Calculated properties

surface reaction NH3_ads → NH2_ads + H_ads on Rh(111) with 11.9 × 10¹⁴ cm⁻² of preadsorbed F, lateral cell area: 1.01 nm² by RPBE//rev-vdW-DF2 (remark: any barrier to entering the layer is left out) -> energy of the transition state relative to the gas-phase reactant 1.41 eV
dissociation of adsorbed H2O to adsorbed OH and H on Ir(211) with 1.6 preadsorbed acetylacetonate ligands per nm², 1.82 nm² cell, acac: acetylacetonate by rev-vdW-DF2 (remark: this method missed its lab check on clean surfaces' barriers; the layer has a lower arrangement that the search missed; counts from the reactant's rearranged layer; the top may be too high, as its layer is in a higher form than the reactant's; the search may have missed a lower arrangement of the layer; any barrier to entering the layer is left out) -> energy of the transition state relative to the gas-phase reactant -0.05 eV
reaction Ru(MeCp)2* → Ru(cyclo[C(CH2)CHCHCHCH])(MeCp)* + H* on Ru(0001) precovered with 7.5 CO per nm², lateral cell area: 1.59 nm² by rev-vdW-DF2 (remark: this method missed its lab check on clean surfaces' barriers; any barrier to entering the layer is left out) -> energy of the transition state relative to the gas-phase reactant -1.40 eV
the reaction MoCp(CO)2(NO)* → Mo(cyclo[CCHCHCHCH])(CO)2(NO)* + H* on Mo(110) precovered with 6.8 O per nm², 1.75 nm² cell by RPBE//rev-vdW-DF2 (remark: the barrier may be too high, as the path starts above the reactants' lowest state) -> energy of the transition state relative to the gas-phase reactant -0.77 eV, energy of the transition state less that on the clean surface, both relative to the gas 0.43 eV